{"formula": "gaseous B(SiH3)", "case": "name: (silyl)boron", "xc": "binary-encounter-Bethe (BEB) theory on Hartree-Fock orbitals with an ωB97M-V threshold", "remark": "not checked against measurements; a structure keeps a stray imaginary mode", "k_ion (Maxwellian electrons, kBT = 2 eV) [m³/s]": 4.6e-16, "k_ion (Maxwellian electrons, kBT = 3 eV) [m³/s]": 2.8e-15, "k_ion (Maxwellian electrons, kBT = 5 eV) [m³/s]": 1.4e-14, "k_ion (Maxwellian electrons, kBT = 10 eV) [m³/s]": 6.1e-14}
{"formula": "gaseous Si(nBu)F2", "case": "name: butyldifluorosilicon", "xc": "binary-encounter-Bethe (BEB) theory on Hartree-Fock orbitals with an ωB97M-V threshold", "remark": "not checked against measurements", "k_ion (Maxwellian electrons, kBT = 2 eV) [m³/s]": 2.7e-16, "k_ion (Maxwellian electrons, kBT = 3 eV) [m³/s]": 2.1e-15, "k_ion (Maxwellian electrons, kBT = 5 eV) [m³/s]": 1.5e-14, "k_ion (Maxwellian electrons, kBT = 10 eV) [m³/s]": 8.5e-14}
{"formula": "gaseous SiMe2(OEt)2", "case": "name: diethoxydimethylsilane", "xc": "binary-encounter-Bethe (BEB) theory on Hartree-Fock orbitals with an ωB97M-V threshold", "remark": "not checked against measurements", "k_ion (Maxwellian electrons, kBT = 2 eV) [m³/s]": 2.6e-16, "k_ion (Maxwellian electrons, kBT = 3 eV) [m³/s]": 2.7e-15, "k_ion (Maxwellian electrons, kBT = 5 eV) [m³/s]": 2.1e-14, "k_ion (Maxwellian electrons, kBT = 10 eV) [m³/s]": 1.3e-13}
{"formula": "gaseous Cd(OH)2", "case": "name: dihydroxocadmium", "xc": "binary-encounter-Bethe (BEB) theory on Hartree-Fock orbitals with an ωB97M-V threshold", "remark": "not checked against measurements", "k_ion (Maxwellian electrons, kBT = 2 eV) [m³/s]": 1.3e-16, "k_ion (Maxwellian electrons, kBT = 3 eV) [m³/s]": 1.2e-15, "k_ion (Maxwellian electrons, kBT = 5 eV) [m³/s]": 8.2e-15, "k_ion (Maxwellian electrons, kBT = 10 eV) [m³/s]": 4.6e-14}
{"formula": "gaseous RuCl2(OH)", "case": "name: dichloro(hydroxo)ruthenium", "xc": "binary-encounter-Bethe (BEB) theory on Hartree-Fock orbitals with an ωB97M-V threshold", "remark": "not checked against measurements; Hartree-Fock's electronic state may differ from DFT's; a ground state's spin is unsure", "k_ion (Maxwellian electrons, kBT = 2 eV) [m³/s]": 1.8e-16, "k_ion (Maxwellian electrons, kBT = 3 eV) [m³/s]": 1.8e-15, "k_ion (Maxwellian electrons, kBT = 5 eV) [m³/s]": 1.3e-14, "k_ion (Maxwellian electrons, kBT = 10 eV) [m³/s]": 7.6e-14}
{"formula": "gaseous SbMe", "case": "name: methylantimony", "xc": "binary-encounter-Bethe (BEB) theory on Hartree-Fock orbitals with an ωB97M-V threshold", "remark": "not checked against measurements", "k_ion (Maxwellian electrons, kBT = 2 eV) [m³/s]": 9.2e-16, "k_ion (Maxwellian electrons, kBT = 3 eV) [m³/s]": 4.9e-15, "k_ion (Maxwellian electrons, kBT = 5 eV) [m³/s]": 2.2e-14, "k_ion (Maxwellian electrons, kBT = 10 eV) [m³/s]": 8.2e-14}
{"formula": "gaseous BMe2(O2CH)", "case": "name: (formato)dimethylborane", "xc": "binary-encounter-Bethe (BEB) theory on Hartree-Fock orbitals with an ωB97M-V threshold", "remark": "not checked against measurements", "k_ion (Maxwellian electrons, kBT = 2 eV) [m³/s]": 1.1e-16, "k_ion (Maxwellian electrons, kBT = 3 eV) [m³/s]": 1.3e-15, "k_ion (Maxwellian electrons, kBT = 5 eV) [m³/s]": 1.1e-14, "k_ion (Maxwellian electrons, kBT = 10 eV) [m³/s]": 6.6e-14}
{"formula": "gaseous GaMe2(nBu)", "case": "name: butyldimethylgallium", "xc": "binary-encounter-Bethe (BEB) theory on Hartree-Fock orbitals with an ωB97M-V threshold", "remark": "not checked against measurements", "k_ion (Maxwellian electrons, kBT = 2 eV) [m³/s]": 4.4e-16, "k_ion (Maxwellian electrons, kBT = 3 eV) [m³/s]": 3.6e-15, "k_ion (Maxwellian electrons, kBT = 5 eV) [m³/s]": 2.4e-14, "k_ion (Maxwellian electrons, kBT = 10 eV) [m³/s]": 1.3e-13}
{"formula": "gaseous MgCp", "case": "name: (cyclopentadienyl)magnesium", "xc": "binary-encounter-Bethe (BEB) theory on Hartree-Fock orbitals with an ωB97M-V threshold", "remark": "not checked against measurements", "k_ion (Maxwellian electrons, kBT = 2 eV) [m³/s]": 1.9e-15, "k_ion (Maxwellian electrons, kBT = 3 eV) [m³/s]": 8.6e-15, "k_ion (Maxwellian electrons, kBT = 5 eV) [m³/s]": 3.5e-14, "k_ion (Maxwellian electrons, kBT = 10 eV) [m³/s]": 1.3e-13}
{"formula": "gaseous TiCp(OMe)2", "case": "name: (cyclopentadienyl)dimethoxotitanium", "xc": "binary-encounter-Bethe (BEB) theory on Hartree-Fock orbitals with an ωB97M-V threshold", "remark": "not checked against measurements; Hartree-Fock's electronic state may differ from DFT's", "k_ion (Maxwellian electrons, kBT = 2 eV) [m³/s]": 1.4e-15, "k_ion (Maxwellian electrons, kBT = 3 eV) [m³/s]": 7.4e-15, "k_ion (Maxwellian electrons, kBT = 5 eV) [m³/s]": 3.6e-14, "k_ion (Maxwellian electrons, kBT = 10 eV) [m³/s]": 1.6e-13}
{"formula": "gaseous GaMe2(NiPr2)", "case": "name: (diisopropylamido)dimethylgallium", "xc": "binary-encounter-Bethe (BEB) theory on Hartree-Fock orbitals with an ωB97M-V threshold", "remark": "not checked against measurements", "k_ion (Maxwellian electrons, kBT = 2 eV) [m³/s]": 7.5e-16, "k_ion (Maxwellian electrons, kBT = 3 eV) [m³/s]": 5.2e-15, "k_ion (Maxwellian electrons, kBT = 5 eV) [m³/s]": 3.3e-14, "k_ion (Maxwellian electrons, kBT = 10 eV) [m³/s]": 1.8e-13}
{"formula": "gaseous [GaBr3]2", "case": "name: gallium tribromide dimer", "xc": "binary-encounter-Bethe (BEB) theory on Hartree-Fock orbitals with an ωB97M-V threshold", "remark": "not checked against measurements", "k_ion (Maxwellian electrons, kBT = 2 eV) [m³/s]": 5.4e-16, "k_ion (Maxwellian electrons, kBT = 3 eV) [m³/s]": 5.2e-15, "k_ion (Maxwellian electrons, kBT = 5 eV) [m³/s]": 3.7e-14, "k_ion (Maxwellian electrons, kBT = 10 eV) [m³/s]": 1.9e-13}